First-principles data

Crystal, Space group, System, Theory, Computed lowest direct bandgap [eV]
Si7C, I-42m, at 10 GPa, sX-LDA, 0.537